DFT results

With r²SCAN, we obtain for tetragonal Zn$_{4}$O$_{2}$NF [I-4] a net magnetic moment of 0.00 μB/atom.
Calculations on NaAgSc2Se4 [R-3m] with r²SCAN yield a net magnetic moment of 0.00 μB/atom.
Calculations on Mg5Be7As8 [P3m1] with r²SCAN+rVV10 yield a net magnetic moment of 0.00 μB/atom.
Calculations on triclinic Cr$_{2}$InBS$_{6}$ [P-1] with r²SCAN+rVV10 yield a net magnetic moment of 0.00 μB/atom.
With r²SCAN+U, we obtain for orthorhombic V$_{2}$MgO$_{3}$ [Immm] a net magnetic moment of 0.00 μB/atom.
With r²SCAN+rVV10, we obtain for Al5BiP4 [Pm] a net magnetic moment of 0.00 μB/atom.
Calculations on monoclinic Sc$_{3}$CuO$_{5}$ [C2/m] with r²SCAN yield a net magnetic moment of 0.00 μB/atom.
Calculations on hexagonal Zn$_{5}$Zr [P6/mmm] with r²SCAN yield a net magnetic moment of 0.00 μB/atom.
Calculations on monoclinic TaNi$_{2}$O$_{4}$ [P2/m] with r²SCAN+U yield a net magnetic moment of 0.00 μB/atom.
With r²SCAN, we obtain for tetragonal Pd$_{2}$Mn [P4/mmm] a net magnetic moment of 0.00 μB/atom.
With r²SCAN+U, we obtain for tetragonal Ta$_{10}$Cu$_{9}$F$_{60}$ [I4/m] (remark: the magnetic order is undecided) a net magnetic moment of 0.01 μB/atom.
Calculations on MnTe2 [P-3m1] with r²SCAN yield a net magnetic moment of 1.04 μB/atom.
Calculations on tetragonal Co$_{11}$Mn$_{7}$C$_{2}$ [P4$_{2}$/m] with r²SCAN yield a net magnetic moment of 2.00 μB/atom.
With r²SCAN+rVV10, we obtain for PbTiO4 [Cmmm] a net magnetic moment of 0.00 μB/atom.
Calculations on triclinic NbYbSiO$_{5}$ [P-1] with r²SCAN (remark: the magnetic order is undecided) yield a net magnetic moment of 0.00 μB/atom.
Calculations on tetragonal Ni$_{2}$LaCa$_{3}$Li$_{2}$N$_{4}$ [P-4] with r²SCAN yield a net magnetic moment of 0.08 μB/atom.
Calculations on monoclinic NiMgLaN$_{3}$ [P2$_{1}$/m] with r²SCAN (remark: the magnetic order is undecided) yield a net magnetic moment of 0.17 μB/atom.
Calculations on tetragonal AgLaSb$_{2}$O$_{5}$ [P4/mbm] with r²SCAN+rVV10 yield a net magnetic moment of 0.00 μB/atom.
With r²SCAN, we obtain for triclinic Nb$_{2}$TiO$_{4}$ [P-1] a net magnetic moment of 0.00 μB/atom.
Calculations on trigonal BiSbS [P-3m1] with r²SCAN+rVV10 yield a net magnetic moment of 0.00 μB/atom.
Calculations on orthorhombic Ag$_{2}$Y$_{2}$CaO$_{5}$ [Pmmn] with r²SCAN yield a net magnetic moment of 0.00 μB/atom.
With r²SCAN+rVV10, we obtain for CaMg4Te5 [I-4] a net magnetic moment of 0.00 μB/atom.
Calculations on tetragonal ferric fluoride [I-4] with r²SCAN+U yield a net magnetic moment of 0.00 μB/atom.
With r²SCAN, we obtain for orthorhombic Fe$_{2}$HfSi$_{2}$ [Pbcm] a net magnetic moment of 0.00 μB/atom.